Crystal; Space group; Method; Reflectance at 450 nm [%]; Reflectance at 550 nm [%]; Reflectance at 633 nm [%]; Reflectance at 650 nm [%]
CrFeAl2; Fm-3m; r²SCAN; 43; 42; 39; 40
MgCuAu2; P4/mmm; r²SCAN; 64; 62; 75; 78